LC-ωPBE predicts that a Si3≡Si• dangling bond near the Si2N2O/Si(001) interface (1.0 Å into the Si from interface 2, total charge 0, reaction: Si• + HF → Si-F + H) (remark: one path at one site in one model; an end point may not be fully relaxed; not checked against measurements) has a reaction energy for infinitely separated reactants and products of 0.43 eV.
r²SCAN + T-matrix and Boltzmann transport gives an interstitial Co atom (Co_{i}) in 3C-silicon carbide in F-43m, #216 (charge state -1, free-carrier scattering neglected, defect concentration 1 × 10²⁰ cm⁻³) (remark: this method missed its lab check on dopants that give free carriers; the defect's scattering is probably a little low; may not be converged in the phonon mesh) a κ_lat(200 K) of 327 W/(m·K), a κ_lat(400 K) of 182 W/(m·K) and a κ_lat(600 K) of 129 W/(m·K).
r2SCAN predicts that a freestanding (0001) thin film (t = 0.65 nm) of osmium in P63/mmc, #194 (thickness: 3 atomic layers, adsorbate: F (ordered, top side only), coverage: 7.7 atoms/nm²) has a geometry-optimised interlayer separation (layers 1 and 2 from the top) of 2.071 Å and a geometry-optimised interlayer separation (layers 2 and 3 from the top) of 2.086 Å.
r²SCAN+rVV10 gives RuCp2 adsorbed on hydroxylated α-Al2O3(1-102), with 4.1 terminal OH and 4.1 bridging OH per nm² (coverage 0.82 × 10¹⁴ cm⁻², molecular state) a closest nonbonded contact between adsorbate Ru and surface H of 2.89 Å and a largest change in Ru-C bond length on adsorption of 0.031 Å.